Computed values

Compound	Case	Functional	Remark	Result
the aqueous conversion of [Co(C2H3N3)(H2O)5]²⁺ (octahedral, quartet, ligand bound by 1 ring N, protonated at ring N) to [Co(C2H3N3)(H2O)4]²⁺ (trigonal bipyramidal, quartet, ligand bound by 1 ring N, protonated at ring N)	balanced by liquid water; ligand, in any protonation state: 1,2,3-triazole	ωB97M-V/SMD//B3LYP-D4 with no outer waters	not checked against measurements	ΔG° at 25 °C 20.0 kJ/mol
the gas-phase reaction SeHEt → SeH2 + C2H4	-	r2SCAN-D4//PBE0-D3(BJ)	not checked against measurements	ΔH(298 K) of reaction 92.7 kJ/mol
pristine monoclinic HfO2(-111)	C atom (bonded to 3 H and N; C-N 1.49 Å) of intact adsorbed SiMe3(NMe2), coverage = 0.76/nm2	PBEsol ΔSCF on r2SCAN+rVV10 geometries	not checked against measurements	XPS chemical shift of C 1s with respect to C bonded to 3 H and one N in gaseous (dimethylamino)trimethylsilane -0.42 eV
AlN(0001) with a full mixed monolayer on the first-layer Al atoms (75% NH2, 25% NH3)	band of the torsion of NH2 bonded to Al (mixed with the wag of NH2 bonded to Al; the higher in wavenumber of 2 such; one mode per cell), 1.0 nm² surface cell	r2SCAN+rVV10	the slab has an unscreened polarization field	weight of the assigned motion in the band 32 %
Mo on the Si site at the (110) twin boundary in MnP-type NiSi	one solute per 0.68 nm² of boundary area	DFT (r2SCAN)	not checked against measurements	minimum segregation energy over all sites, relative to a substitutional site in bulk NiSi (negative if bound) -1.30 eV
unsupported 8-cation-layer (101) slab cleaved from ferroelectric o-ZrO2 (Pca21)	polar axis along c, 1×2 supercell, 1 O²⁻ transferred from the negative to the positive surface per 74 Å²	r2SCAN+rVV10	not checked against measurements	relaxation of the metal-layer spacing d_7,8 compared with the bulk crystal (first layer on the positive side of the polarization) -8.4 %
wurtzite GaN	Cd–Si complex (Cd_Ga–Si_Ga), overall spin moment 1 μB when the defect charge is +1, 0 μB when it is 0	DD-r2SCAN	-	mass-weighted displacement ΔQ between charge states +1 and 0 1.57 amu^½ Å; largest atomic displacement between the +1 and 0 charge states 0.09 angstrom
wurtzite CoO(0001) with 5.7 bridging OH per nm² (a model of cobalt's native oxide)	reaction C2H3O2* + H2 → AcOH + H* at a full inhibitor layer of acetic acid (bound by AcOH + OH* → C2H3O2* + H2O; 5.7 per nm²), 1.40 nm² cell, gas at 10 Pa	transition-state theory on HSE06-D3(BJ)//r2SCAN+rVV10	r2SCAN+rVV10 missed its lab check on layers' densities and losses	Arrhenius activation energy of the gaseous product's desorption step, 250 °C 1.39 eV; log10 of the desorption rate constant of the gaseous product in s⁻¹ at 250 °C 4.0
uncovered Ru(0001) substrate	recoil ejection of Ru from the surface, recoil atom: outermost Ru, Ru–Ru bonds to surface: 9, direction: outward normal, recoil energy: 8.643 eV, cell area: 0.76 nm², temperature: 0 K, trajectories: 1	r2SCAN molecular dynamics	-	attractive force drawing Ru back to the surface after 14.32 fs 2.28 eV/Å; attractive force drawing Ru back to the surface after 26.45 fs 2.33 eV/Å; attractive force drawing Ru back to the surface after 42.33 fs 2.73 eV/Å; attractive force drawing Ru back to the surface after 60.51 fs 2.68 eV/Å; attractive force drawing Ru back to the surface after 78.39 fs 2.19 eV/Å; attractive force drawing Ru back to the surface after 104.54 fs 1.57 eV/Å
cleavage of the SiF2-Si backbond by F⁻ in water on an edge of the H-capped Si10 cage model of Si(100)	3 extra explicit H2O, [etchant] = 1 M, associative pathway	LC-ωPBE-D3(BJ)/SMD//B3LYP-D4	this method missed its lab check	ΔG of the reactant complex vs. separated reactants (25 °C) 36.0 kJ/mol; ΔG of the first intermediate (adduct) vs. separated reactants at 25 °C -0.4 kJ/mol; Gibbs energy of the second transition state relative to the separated reactants (Si-O forms and Si-Si breaks, 25 °C) 66.8 kJ/mol; ΔG(IM2) relative to isolated reactants (bond cleaved, new group on central atom, T = 25 °C) 49.8 kJ/mol; G_rel of the 3rd TS (H transfer, T = 25 °C, zero at separated reactants) 47.7 kJ/mol; Gibbs energy ΔG of the post-reactive complex relative to the reactants at infinite separation (25 °C) -84.1 kJ/mol
HfO2/SiO2 on Si(001) (model 2)	Si dangling bond (backed by two Si and one O) (charge 0; spin moment 1 μB; 0.6 Å into the Si from the Si/SiO2 interface at the channel's upper face; nearest its centre are Si at 0.0 Å, O at 1.7 Å and Si at 2.3 Å) in a stack	PBEsol on HSE06 geometries	atoms' shifts narrowly missed their lab check; one small model of the interface	defect-induced initial-state O 1s core-level shift for one atom 3.8 Å from the defect center 0.00 eV; defect-induced initial-state Si 2p core-level shift for one atom 3.8 Å from the defect center 0.00 eV; defect-induced Si 2p XPS binding energy shift in the initial-state approximation, averaged over 3 atoms located 3.9 Å from the center of the defect 0.00 eV; defect-induced initial-state O 1s core-level shift for one atom 4.0 Å from the defect center 0.00 eV; defect-induced initial-state O 1s core-level shift for one atom 4.2 Å from the defect center 0.02 eV; defect-induced initial-state Si 2p core-level shift for one atom 4.2 Å from the defect center 0.01 eV
wurtzite Zn0.67Mg0.33O with substitutional Li on 4.17% of cations, charge-compensated by O vacancies on 2.08% of the O sublattice	0 GPa, Zn30Mg16Li2O47 quasirandom supercell, single configuration	DFT (r2SCAN)	not checked against measurements	c-axis longitudinal speed of sound under open-circuit conditions 6.68 km s⁻¹
adsorbed N2H4 on the Si0.5Ge0.5(100)-2×1 surface with singly Cl-terminated dimers (one Cl per dimer atom)	intact molecule, surface coverage 0.82 nm^-2	HSE06-D3//r2SCAN+rVV10	not checked against measurements; one random arrangement of the alloy	adsorption energy (negative if bound) -0.64 eV
the reaction Cu(dmap)2* → Cu(dmap)* + dmap* on Al-terminated θ-CuAl2(001) precovered with 3.8 CH3 per nm²	1.83 nm² cell, dmap: 1-dimethylamino-2-propoxide	harmonic transition-state theory on r2SCAN+rVV10//rev-vdW-DF2	the same calculation in rev-vdW-DF2 missed its lab check on clean surfaces' barriers; the saddle has no imaginary mode on a rigid slab; the surface itself rearranges; the layer rearranges into a higher form than its reference, and a lower one may exist; the search may have missed a lower arrangement of the layer; may be too fast, as any rise to the separated fragments isn't counted	base-10 logarithm of the reaction probability per incident gas molecule at 300 °C, if not blocked by the layer 0.0
gas-phase DI channel e⁻ + AlCl3(PH3) → 2e⁻ + AlCl2(PH3)⁺ + Cl	-	PBE0-D3(BJ)//ωB97X-D3(BJ)	not checked against measurements	thermochemical onset at 0 K 11.42 eV
Co-substituted polar orthorhombic Hf0.5Zr0.5O2 with Co on 3.12% of cation sites and 1.56% of the O sites vacant to compensate it	no applied stress, one quasirandom Zr16Hf15CoO63 supercell, single-domain homogeneous reversal by way of the T phase (P4_2/nmc)	r2SCAN+rVV10	not checked against measurements	switching barrier Eb 48.4 meV per formula unit; energy of the switched state relative to the initial state, with the dopant sites unchanged 10.4 meV per formula unit; switched charge density along c divided by two (Ps) 49.7 μC cm⁻²
fcc iridium(111) electrodes sandwiching roughly 10 Å of melt-quenched W2C	selected as lowest-energy of 3 small samples, stacking from the bottom, close-packed rows parallel, aligned leads	RPBE	the same calculation in r2SCAN missed its lab check; a learned potential made the glass	rigid-separation work at the weakest cleavage plane 3.37 J/m2; relaxed work of separation at the weakest rigid cut 3.21 J/m2; rigid W_sep between the lower Ir and the W2C 5.25 J/m2; rigid work of separation between the W2C and the upper Ir 5.23 J/m2
Y interstitial in hydrogenated amorphous silicon nitride (a-SiN:H, 20 at.% H)	+1 charge state, Fermi level at the middle of the gap, averaged over supercells using the most stable site in each	r2SCAN+rVV10 on r2SCAN geometries	not checked against measurements; the glass is a bond-switching model	insertion energy relative to bulk Y -2.48 eV; solution energy relative to a free Y atom -6.82 eV
amorphous InGaZnO4	O atom (bonded to 2 Ga and 1 Zn; 3.90 Å from the defect) at interstitial H (charge -1; as H on metal; nearest metals Zn at 1.8 Å, In at 2.0 Å, Ga at 2.8 Å, Ga at 3.1 Å and In at 3.2 Å)	DFT (r2SCAN)	such values missed their lab check; a learned potential made the glass; usually not the lowest form at this charge	¹⁷O QCC (C_Q) 5.96 MHz; EFG asymmetry parameter η 0.56
the reaction H2O* + O* → 2 OH* on Si-terminated C49-TiSi2(021) (axes a < c < b)	-	RPBE//rev-vdW-DF2	not checked against measurements	reaction energy for separately adsorbed reactants and products -0.91 eV
step SiI2N(C(CH3)(NCH(CH3)2))(CH(CH3)2)(ad) → SiIN(C(CH3)(NCH(CH3)2))(CH(CH3)2)(ad) + I(ad) at the Ni-terminated (100) face of δ-phase Ni2Si (axis convention b < a < c)	-	optB88-vdW//rev-vdW-DF2	not checked against measurements	reaction energy for separately adsorbed reactants and products -1.12 eV
bare MgO(100)	etch step HBr(g) → Br (on 1 Mg) + H (on 1 O) (HBr splitting its H-Br bond, starting over Mg and O), 1.41 nm² cell	r2SCAN+rVV10	not checked against measurements	product energy with respect to the separated reactants -1.51 eV
added aluminum atom in amorphous SiOₓ at x = 1.5	+2 charge state, Fermi level at the middle of the gap, averaged over supercells using the most stable site in each	DD-PBE0 on r2SCAN geometries	not checked against measurements; the glass is a bond-switching model; charge or spin leaves the guest in some cells	solution energy relative to a free Al atom 0.30 eV
a 5-atom Cu cluster on Ge(100)-(2×1), with one H on each dimer atom	unreacted with the surface	r2SCAN+rVV10	this method missed its lab check; rests on an intact structure that is metastable against reacting with the surface	energy of the heaped or upright form less the flat-lying form -0.01 eV
OH- and NH-terminated β-Si3N4(0001) (6.0 OH/nm², 6.0 NH/nm²)	reaction Ru(dmbd)(CO)3 → Ru(dmbd)(CO)2* + CO (Ru(dmbd)(CO)3 = tricarbonyl(2,3-dimethylbutadiene)ruthenium), in-plane cell area 1.50 nm², pressure of the gas 10 Pa	transition-state theory on ωB97M-V//r2SCAN+rVV10	not checked against measurements; the slab has a lower form; with estimated vibrations	Arrhenius activation energy of the gaseous product's desorption step, 250 °C 0.16 eV; log10 of the desorption rate constant of the gaseous product in s⁻¹ at 250 °C 11.6
aqueous half-reaction [MoF5(H2O)] + e⁻ ⇌ [MoF5(H2O)]⁻	-	ωB97M-V/SMD//B3LYP-D4 with no outer waters and a literature proton hydration energy	this method missed its lab check; the method's mean absolute error on like measurements is 0.49 V	standard half-cell reduction potential versus SHE 1.19 V
Rh(CH2CHCH2)2(CH2CHCH)(ads) → Rh(CH2CHCH2)2(ads) + CH2CHCH(ads) on Rh(111)	-	harmonic transition-state theory on r2SCAN+rVV10//rev-vdW-DF2	the same calculation in rev-vdW-DF2 missed its lab check on barriers; the saddle has no imaginary mode on a rigid slab; the slab's lower magnetic state isn't used	log10 of the rate constant of the forward reaction in s⁻¹ at 200 °C 11.6; log10 of the rate constant of the forward reaction in s⁻¹ at 300 °C 11.9; log10 of the rate constant of the forward reaction in s⁻¹ at 400 °C 12.1; 300 °C reverse rate constant per site at unit coverages, log10(k/s⁻¹) 9.4
TiO2 (rutile, P4₂/mnm, clean (110) surface)	etch step *Ti + *OH + HBr(g) → *Ti-Br + H2O(g) (HBr turning OH into H2O; once the site has reacted with 1 HBr), 1.15 nm² supercell	r2SCAN+rVV10	sensitive to the slab's thickness	new Ti–Br bond length in the product 2.38 angstrom
tetragonal (P42/nmc) HfO2 with Fe on 6.25% of the cation sites and compensating vacancies on 1.56% of the O sites	stress-free, one quasi-random Hf30Fe2O63 cell	DFT (LDA)	not checked against measurements; the tetragonal cell is distorted, and is tetragonal only on average	shortest edge length of the pseudo-cubic unit cell 5.011 angstrom; intermediate pseudocubic lattice parameter 5.029 angstrom; long-axis lattice parameter of the pseudocubic cell 5.107 angstrom
4H-SiC	P–C complex (P_Si–C_i), 4H polytype, charge +1, spin 1, on the hexagonal site of Si, about Cs symmetry, nucleus: C with 1 P at 1.82 Å and 3 Si at 1.92 to 1.94 Å, 3.3 Å from the atom with the most spin, mean of 2 alike	hybrid DFT (HSE06)	-	¹³C isotropic hyperfine parameter a_iso 15.5 MHz; dipolar ¹³C hyperfine coupling constant T (A∥ = a_iso + 2T) 1.76 MHz; site spin magnetisation (Voronoi-cell integration) 0.032 electrons; spin-up minus spin-down s occupation in the atom's PAW sphere 0.004 electrons; atomic p spin population ρp (PAW sphere) 0.015 electrons
cubic Sc2O3	substitutional Al impurity at the Sc site (Al_Sc), energetically preferred configuration in each charge state	hybrid DFT (HSE06)	the supercell may bias an open shell's anisotropy; not checked against measurements	ε(0/-1) − E_VBM at ΔV/V = -1.5% (hydrostatic) 5.639 eV; ε(0/-1) − E_VBM at ΔV/V = +1.5% (hydrostatic) 5.540 eV; ε(0/-1) − E_VBM at -2% (001) biaxial strain, lowest-energy orientation 5.596 eV; ε(0/-1) − E_VBM at +2% (001) biaxial strain, lowest-energy orientation 5.423 eV; ε(0/-1) − E_VBM for the lowest-energy orientation under [110] uniaxial stress at -1% strain 5.579 eV; ε(0/-1) − E_VBM for the lowest-energy orientation under [110] uniaxial stress at +1% strain 5.548 eV
aqueous conversion of [Au(C3H3O4)(OH)(H2O)2]⁺ (square planar, singlet, ligand bound by 1 carboxyl O, protonated at carboxyl O) to [Au(C3H3O4)(OH)(H2O)]⁺ (square planar, singlet, ligand bound by 2 carboxyl O, protonated at carboxyl O)	balanced by liquid water; ligand, in any protonation state: malonate	r2SCAN-D4/SMD//B3LYP-D4 with no outer waters	not checked against measurements	ΔG° at 25 °C 3.9 kJ/mol